| formula | space group | system | functional | remark | E_form [eV] |
|---|---|---|---|---|---|
| CsF3V | Pm-3m | neutral F self-interstitial, 30-atom host supercell, chemical potentials taken from the elemental phases | DFT (r2SCAN) | - | -1.24 |
| NbWRuCo5 | Pmm2 | neutral W-on-Ru antisite, 32-atom cell, from the pure elements | r²SCAN+SOC | doubtful: it includes the strain energy of another functional's geometry | 0.92 |
| As3In4Sb | P-4m2 | neutral In vacancy defect (next to 2 As and 2 Sb), 32-atom host supercell, chemical potentials taken from the elemental phases | PET-OMAD-S (machine-learned potential) | - | 2.27 |
| Sc7As2Te2 | Imm2 | neutral Sc vacancy (5-fold site), 33-atom cell, from the pure elements | DFT-PBEsol | - | 1.59 |
| Hf3InZr3 | P63/m | neutral Hf on the In site, 28-atom host supercell, chemical potentials taken from the elemental phases | MS-PBEl | doubtful: it includes the strain energy of another functional's geometry | 0.54 |
| ZrPdIn2 | P4/mmm | neutral Zr-on-Pd antisite, 32-atom cell, from the pure elements | hybrid DFT (HSE06) | doubtful: it includes the strain energy of another functional's geometry | 2.00 |
| Te8Ti3Zr | - | neutral Zr on the Ti site in a sheet, 36-atom host supercell, chemical potentials taken from the elemental phases | DFT (r2SCAN) | - | -0.65 |
| HgSe2Zn | Pmn21 | neutral interstitial F atom, 32-atom host supercell, chemical potentials taken from the elemental phases | hybrid DFT (HSE06) | doubtful: it includes the strain energy of another functional's geometry | -0.96 |
| As2GaIn7P6 | Pm | neutral In on the As site (next to 4 In), 32-atom host supercell, chemical potentials taken from the elemental phases | GAM | doubtful: it includes the strain energy of another functional's geometry | 2.74 |
| Ag6F8Sr | R-3 | neutral F vacancy defect (7-fold site), 30-atom host supercell, chemical potentials taken from the elemental phases | DFT-PBEsol | - | 2.31 |
| Pt4Sb4Zr3 | I-42m | neutral Sb vacancy defect (8-fold site), 33-atom host supercell, chemical potentials taken from the elemental phases | MS-B86bl | doubtful: it includes the strain energy of another functional's geometry | 4.78 |
| Cu3Si2 | R-3m | neutral Cu vacancy defect (next to 6 Cu and 6 Si), supercell size: 35 atoms, chemical potential limit: Si-rich | DFT-PBEsol | - | 0.60 |
| Sr2Rh3PdGe4 | P-4m2 | neutral Rh-on-Ge antisite (site 3 of 3), 30-atom cell, from the pure elements | DFT-PBEsol | - | 2.01 |
| La2SnY | P4/mmm | neutral Y vacancy defect, 32-atom host supercell, chemical potentials taken from the elemental phases | r²SCAN+D3(BJ)-ATM | - | 1.16 |
| CuGeMn2 | P4/mmm | neutral interstitial H atom, 32-atom host supercell, chemical potentials taken from the elemental phases | DFT-PBEsol | - | -0.39 |
| BaMo6Te6 | P-6 | neutral Te on the Mo site (site 1 of 2), 26-atom host supercell, chemical potentials taken from the elemental phases | SevenNet-0 (machine-learned potential) | - | 0.95 |
| Mo2STe3 | P3m1 | neutral Te vacancy defect (site 2 of 3), 24-atom host supercell, chemical potentials taken from the elemental phases | r²SCAN+rVV10 | doubtful: it includes the strain energy of another functional's geometry | 2.54 |
| Mo5NbPt2 | P-4m2 | neutral Nb vacancy defect, 32-atom host supercell, chemical potentials taken from the elemental phases | r²SCAN+SOC | doubtful: it includes the strain energy of another functional's geometry | 2.91 |
| Al4MgO8Zn | R3m | neutral Mg vacancy defect, 56-atom host supercell, chemical potentials taken from the elemental phases | MS0 | doubtful: it includes the strain energy of another functional's geometry | 8.35 |
| Ga4IrZn | I4/mcm | neutral Zn on the Ga site, 24-atom host supercell, chemical potentials taken from the elemental phases | vdW-DF | doubtful: it includes the strain energy of another functional's geometry | -0.08 |
| CGaHf2 | R3m | neutral Hf on the Ga site, 28-atom host supercell, chemical potentials taken from the elemental phases | DFT (r2SCAN) | - | 1.99 |
| Rb3NaRu2O8 | P-3m1 | neutral Na interstitial, 28-atom cell, from the pure elements | DFT (r2SCAN) | - | -1.05 |
| Sc4BiAs2 | P21/m | neutral Bi vacancy, 28-atom cell, from the pure elements | DFT-PBEsol | - | 3.10 |
| Co8NbTa2W | P3m1 | neutral interstitial C atom, 36-atom host supercell, chemical potentials taken from the elemental phases | hybrid DFT (HSE06) | doubtful: it includes the strain energy of another functional's geometry | 0.47 |
| Au5InMn | P4/mmm | neutral Mn vacancy defect, 28-atom host supercell, chemical potentials taken from the elemental phases | hybrid DFT (HSE06) | doubtful: it includes the strain energy of another functional's geometry | 1.19 |
| C2Ge2Si3 | Cm | neutral C on the Ge site (site 1 of 4), 42-atom host supercell, chemical potentials taken from the elemental phases | DFT (r2SCAN) | - | -1.43 |
| CN4Nb3Ti2 | P-6m2 | neutral N on the C site, 40-atom host supercell, chemical potentials taken from the elemental phases | DFT (r2SCAN) | - | -2.47 |
| Cl2Eu | Pnma | neutral Eu vacancy defect, supercell size: 24 atoms, chemical potential limit: Eu-rich | MACE-MPA-0 (machine-learned potential) | - | 4.76 |
| MgZrPd | P31m | neutral Pd vacancy (9-fold site), 27-atom cell, from the pure elements | DFT-PBEsol | - | 2.89 |
| SeTe3W2 | P-3m1 | neutral interstitial H atom, 48-atom host supercell, chemical potentials taken from the elemental phases | rVV10 | doubtful | 0.65 |
| Cd5Hg2MgTe8 | Pm | neutral Te vacancy defect (site 5 of 8), 32-atom host supercell, chemical potentials taken from the elemental phases | PET-OMat-S (machine-learned potential) | - | 0.15 |
| Ga6P2As3Sb | Pmm2 | neutral As interstitial, 24-atom cell, from the pure elements | r²SCAN+D3(BJ) | - | 3.29 |